Calculated properties

Compound; Case; Method; Remark; Energy relative to the wurtzite phase [meV per formula unit]
layered hexagonal (held flat) Al0.67Sc0.33N with P on 2.08% of the anion sites; stress-free, one quasi-random Al32Sc16PN47 cell; r2SCAN+rVV10; not checked against measurements; 116.0
zb-AlN supercell whose cation sublattice is 2.08% hafnium and whose anion sublattice is 2.08% carbon; fully relaxed, single Al47HfCN47 SQS; DFT (PBEsol); not checked against measurements; 51.3
rock salt GaN with Ca on 25% of the cation sites and Ge on 25% of the cation sites; stress-free, one quasi-random Ga24Ca12Ge12N48 cell; r2SCAN+rVV10; this method missed its lab check; 433.2
zinc blende AlN with Mg on 37.5% of the cation sites and W on 12.5% of the cation sites; stress-free, one quasi-random Al24Mg18W6N48 cell; r2SCAN+rVV10; not checked against measurements; 3.1